DFT results

crystal  symmetry  theory  optical dielectric constant (AMSET input)
ZnSiAsP  I212121  perturbation theory (r2SCAN)  10.2